formula & case & method & remark & result \\
\hline
Mo(CH3C(CH2)(CH3)N)((CH3)3CN)(N(CH3)2)2 adsorbed on Mo(111) & - & optB88-vdW//rev-vdW-DF2 & the same calculation in rev-vdW-DF2 missed its lab check & ΔE$_f$ [Mo(s), CH$_4$(g), NH$_3$(g), H$_2$(g) reference] 5.72 eV \\
an interstitial O2 molecule in amorphous InGaZnO4 of low density (5.53 g/cm³) & at a site beside a void where it rests at charge 0 as a triplet O2 molecule, with O bonded to no metal, and O bonded to no metal, Fermi level at the conduction band minimum, against O2 gas & r²SCAN & a learned potential made the glass; not checked against measurements, and a related check on crystals missed; without dispersion; one site in one model & defect formation energy, q = 0 -0.08 eV; defect formation energy, q = -1 -0.10 eV; defect formation energy, q = -2 0.12 eV \\
CH$_3$C(O)O adsorbed on the Ru (0001) facet & - & r2SCAN+rVV10//rev-vdW-DF2 & the same calculation in rev-vdW-DF2 missed its lab check & formation energy relative to CH$_4$(g), H$_2$O(g) and H$_2$(g) 1.04 eV \\
CCH$_2$CH$_2$C adsorbed on the Ir (111) facet & - & rev-vdW-DF2 & this method missed its lab check & formation energy relative to CH$_4$(g) and H$_2$(g) 2.62 eV \\